formula	symmetry	system	functional	remark	result	measured
Al7PAs2Sb4	R3m, no. 160	at 4 GPa	hybrid DFT (HSE06)	-	calculated band gap 1.1 eV	-
NaH2PO4	Fdd2, no. 43	-	DFT (r2SCAN)	-	formation energy -2.0 eV per atom	NaH2PO4 (P21/c): formation enthalpy -1543.9 kJ/mol (298 K)
InFeMn	Pnma, no. 62	-	hybrid DFT (HSE06)	doubtful: it relaxed to a cell whose proportions differ from the given one's by over 8%	volume 17 Å³ per atom	-
dry ice (CO2)	-	at 1 GPa	HSEsol	-	electron effective mass 0.70 electron masses	-
YPt2B2C	I4/mmm	-	hybrid DFT (HSE06)	-	formation energy -0.7 eV per atom	-
Zn5Cd3S4Se4	P3m1, no. 156	at 2 GPa	DFT (LDA)	-	calculated smallest direct gap 0.743 eV	-
InCuMn2	F-43m, no. 216	-	MVS	-	magnetic moment 0.0 μB per atom	-
SnAu2H8	P-1	+1.6% uniaxial strain along [100], other dimensions held	rev-vdW-DF2	doubtful: the average over energy may be far from the value at the Fermi level itself, and can even change the other way	density of states within about 0.4 eV of the Fermi level 0.057 states/eV per atom	-
Cd3Zn2STe4	Cm	-	hybrid DFT (HSE06)	-	volume 31 Å³ per atom	-
HfB12	Fm-3m, no. 225	-	DFT-PBEsol	-	reflectance at 589 nm 23.59 %; refractive index at 589 nm 1.929; extinction coefficient at 589 nm 1.233; refractive index at 193 nm 2.252; extinction coefficient at 193 nm 1.643	-
AlInScAg	Pmmm, no. 47	-	PET-OMAD-S (machine-learned potential)	-	volume 19 Å³ per atom	-
Cd2Sn2S3Se	Pmm2, no. 25	-	TASK	-	calculated band gap 1.4 eV	-
CuCo	P-3m1, no. 164	-	DFT (r2SCAN)	without LO-TO splitting	highest zone-center phonon 279 cm⁻¹	-
AlGaMgSe2TeS	P1, no. 1	P1 configuration, 50% heteroatomic pairs	mBEEF	doubtful: it includes the strain energy of another functional's geometry	energy relative to the P1 order with 100% unlike pairs 10.23 meV/atom	-
TaSe5	Cmcm	+1% biaxial strain in the (100) plane, other dimensions held	r²SCAN+D3(BJ)	-	mean distance to the nearest neighbour 2.523 Å; shortest distance from Ta to its first shell of neighbours 2.603 Å; longest distance from Ta to its first shell of neighbours 2.674 Å	-
Co2CrGe	P4/mmm, no. 123	(110)-plane biaxial strain: +0.8%	DFT-PBEsol	-	lattice constant a 3.924 Å; lattice constant c 2.995 Å; density 8.733 g/cm³; mean distance to the nearest neighbour 2.468 Å; shortest distance from Co to its first shell of neighbours 2.468 Å; longest distance from Co to its first shell of neighbours 2.995 Å	-